compound, symmetry, case, theory, remark, theoretical bandgap energy [eV]
orthorhombic Pb₃SeTe₂, No. 71, "(001) surface plane, 20.1 Å thick film", DFT (PBEsol), doubtful: the gap is so narrow that the bands may be crossed or inverted, 0.07
orthorhombic YSO, No. 64, "(110) surface plane, 5.1 Å thick film", r2SCAN meta-GGA, -, 2.57